Computed values

CsNdNb2O7 in P4/mmm
functional: r²SCAN shifted to the HSE06 gap
remark: 4f levels left out
photon energy at which the direct absorption coefficient reaches 1 μm⁻¹: 4.31 eV
theoretical offset of the absorption onset above the band gap: 1.39 eV
photon energy at which the direct absorption coefficient reaches 10 μm⁻¹: 5.06 eV
optical absorption coefficient for vertical transitions at a wavelength of 589 nm: 0.00 per μm
η_max of an ideal 0.5 μm thick solar cell (direct transitions only): 0.1 %